DFT results

rhombohedral KFrCl₂ [#166], (112̄0) slab, 4.7 Å thick film / r2SCAN+D3(BJ) / EA 0.9 eV
cubic Zn₄RhY [#216], La-for-Y substitution (La_{Y}), substituted fraction x = 1/4 / r2SCAN / a-axis lattice constant 7.234 Å / mean dopant–neighbour distance over the 16 closest atoms 3.084 Å / relative change in volume per atom 2.256 %
cubic PtV₇ [#229], Ni-for-Pt substitution (Ni_{Pt}), substituted fraction x = 1/4 / r2SCAN / density of states N(E) averaged over approximately E_F ± 0.4 eV 1.183 states/eV per atom
orthorhombic Pt₂W [#71], Y-for-Pt substitution (Y_{Pt}), substituted fraction x = 1/18 / r2SCAN / a-axis lattice constant 2.770 Å / cell length b 3.999 Å / unit-cell parameter c 8.411 Å / mean dopant–neighbour distance over the 12 closest atoms 2.849 Å / relative change in volume per atom 2.403 %
RhAsTe [P213], (001) surface, 12.3 Å film / OFR2 / ionization potential 4.8 eV
In3GaN4 [R-3m], (11-20) surface, 8.0 Å film / PBEsol / E_surf 1.6 J/m^2
PdNi5PtGe4 [P3m1], In substituting for Ge (8-fold site), 1 in 12 / HSE06 / density of states N(E) averaged over approximately E_F ± 0.4 eV 0.335 states/eV per atom
FeCr2S4 [C2/m], (010) surface, 4.7 Å film / PBEsol+DMFT / calculated electronic band gap 0.0 eV
tetragonal NiRh₂ScB [#123], neutral Rh-on-Sc antisite (Rh_{Sc}), supercell of 30 atoms / r2SCAN+rVV10 / density of states N(E) averaged over approximately E_F ± 0.4 eV 0.474 states/eV per atom / spin polarisation of the electronic states near the Fermi level -30.17 % / net spin magnetisation per cell 3.606 μB / maximum local spin moment 1.758 μB
γ-InSe [#160], Pd-for-In substitution (Pd_{In}) (site 2 of 2), substituted fraction x = 1/14 / r2SCAN+rVV10 / net spin magnetisation per cell 1 μB / maximum local spin moment 0.366 μB
hexagonal AgCo₃ [#187], (112̄0) slab, 6.4 Å thick film / MACE-MPA-0 (machine-learned potential) / E_surf 1.6 J/m^2
chalcopyrite InAgSe₂ [#122], Na-for-Ag substitution (Na_{Ag}), substituted fraction x = 1/8 / PBEsol (remark: doubtful: it includes the strain energy of another functional's geometry) / substitution energy E_sub -1.5 eV
MgPd2Au5 [Pbam], neutral Mg-on-Pd antisite, 32-atom cell, from the pure elements / HSE06 (remark: doubtful: it includes the strain energy of another functional's geometry) / defect formation energy -0.5 eV
hexagonal YSi₂, Pt-for-Si substitution (Pt_{Si}), substituted fraction x = 1/16 / BEEF-vdW / density of states N(E) averaged over approximately E_F ± 0.4 eV 0.424 states/eV per atom
double perovskite RuLa₂LiO₆, neutral La-on-Ru antisite (La_{Ru}), supercell of 40 atoms / vdW-DF2 (remark: not the ground state) / net spin magnetisation per cell 7 μB / maximum local spin moment 1.624 μB
tetragonal CuNi₃Pt₁₂ [#123], Ag-for-Pt substitution (Ag_{Pt}) (site 3 of 5), 4.17% Ag-doped / PBEsol+DMFT / largest local d moment surviving at long times in the paramagnet 0.394 μB / maximum instantaneous local moment of a d shell 1.029 μB